DFT results

1. Y2Sb2Te3 (R-3m): mBEEF (remark: doubtful: it includes the strain energy of another functional's geometry) formation energy -0.29 eV/atom
2. ordered SnS1.5Se0.5 (P-1): r2SCAN+D3(BJ) formation energy -0.54 eV/atom
3. lanthanum gallate (LaGaO3) (Imma): DFT-PBEsol formation energy -2.81 eV/atom
4. PdScLiGe (P4_222): PET-OMat-S (machine-learned potential) formation energy -0.49 eV/atom
5. C3H5NSe2 (P-1): HSE06+D3(BJ) formation energy -0.01 eV/atom
6. Li3BiO4 (P2/c): WC (remark: doubtful: it includes the strain energy of another functional's geometry) formation energy -1.55 eV/atom
7. Ga3BPAs2Sb (P1): DFT (r2SCAN) formation energy -0.22 eV/atom
8. Hf3GeN (Cmcm): PET-MAD-S 1.6 (machine-learned potential) formation energy -1.20 eV/atom
9. PdFeAs (P4/nmm): hybrid DFT (HSE06) (remark: doubtful: it includes the strain energy of another functional's geometry) formation energy -0.31 eV/atom
10. PtHfS3Te (P3m1): r2SCAN+rVV10 formation energy -1.12 eV/atom
11. V2Mn3CoSi2 (R3m): DFT-PBEsol formation energy -0.61 eV/atom
12. SrMgO4 (C2): DFT (LDA) (remark: doubtful: it includes the strain energy of another functional's geometry) formation energy -2.00 eV/atom
13. MoCa2O5 (C2): DFT (LDA) (remark: doubtful: it includes the strain energy of another functional's geometry) formation energy -2.98 eV/atom
14. HfPtAu7 (Imm2): DFT-PBEsol formation energy -0.22 eV/atom
15. PbScIO6 (P312): hybrid DFT (HSE06) formation energy -1.51 eV/atom
16. Pt14MoV (Imm2): PET-OMat-S (machine-learned potential) formation energy -0.15 eV/atom